First-principles data

| Crystal | Symmetry | Method | Mean interband ε″ (800–2500 nm) |
|---|---|---|---|
| tetragonal ZnTaHf2 | P4/mmm, tetragonal | r²SCAN | 24 |
| monoclinic Al2GaAg8 | C2/m, monoclinic | r²SCAN | 36 |
| rhombohedral NiMn3Hf2 | R-3m, rhombohedral | r²SCAN | 38 |
| orthorhombic Ga2Pt5Sr | Immm, orthorhombic | r²SCAN | 28 |
| tetragonal In5MgLa | P4/mmm, tetragonal | r²SCAN | 58 |
| tetragonal Bi2YO4Te | P4/mmm, tetragonal | r²SCAN | 1.6 |
| tetragonal Zn4Ta3 | I4/mmm, tetragonal | r²SCAN | 32 |
| MgNbPd4 | C2/m | r²SCAN | 40 |
| tetragonal Zn4IrHf5 | P4/mmm, tetragonal | r²SCAN | 30 |
| cubic LaSr7 | Fm-3m, cubic | r²SCAN | 24 |
| Sc2ZrCu4Ge4 | Immm | r²SCAN | 25 |
| YSc2MgO | P4/mmm | r²SCAN | 22 |